Simulation summary

HSE06 gives the oxygen–vacancy pair in carbon [Fd3̄m] (minimum-energy configuration at every charge state) (remark: it may have changed its form) a change in defect formation energy at -2% biaxial strain in the (001) plane, most favorable orientation, charge state +1, Fermi level at the VBM of 4 meV.